Simulation summary

BiSbTe$_{3}$ (P2/m), interstitial Li atom (Li$_{\mathrm{i}}$), an ordered alloy, with the pure elements as reservoirs by rev-vdW-DF2 with HSE06 band edges (remark: an unsure finite-size correction; a lower state may be missing; not checked against measurements) => formation energy with the Fermi level at midgap -1.15 eV, favored charge state for the Fermi level at the gap center 1 e
ZrHfO$_{4}$ (Pc), Mg–H defect pair (Mg$_{\mathrm{Hf}}$–H$_{\mathrm{i}}$), net spin 1 μB at charge 0 and 0 μB at charge -1, in a metastable form at charge 0 by HSE06 (remark: one charge is never the lowest (negative U); from an extrapolated curve; such values missed their lab check) => E$_{rel}$ (q = 0, from the q = -1 geometry) 1.31 eV, Huang–Rhys S of the final charge state 0 after a vertical transition at the geometry of charge state -1 40